Computed values

Q: What does MACE-MPA-0 (machine-learned potential) give for K2Li2PtO4 (C2/m)?
A: The lowest zone-center optical phonon frequency (negative if imaginary) is 70.16 cm^-1.

Q: What does PBEsol+D3 give for Rb2SrSnS4 (I-42m)?
A: The lowest zone-center optical phonon frequency (negative if imaginary) is 66.07 cm^-1.

Q: What does DFT-LDA give for Cd2MgZn (Fm-3m)?
A: The lowest zone-center optical phonon frequency (negative if imaginary) is 90.13 cm^-1.

Q: What does SevenNet-l3i5 (machine-learned potential) give for InNZn2 (R-3m)?
A: The lowest zone-center optical phonon frequency (negative if imaginary) is 27.77 cm^-1.